First-principles data

HSE06 predicts that CsPbF3 (R3c) has a calculated band gap of 4.74 eV.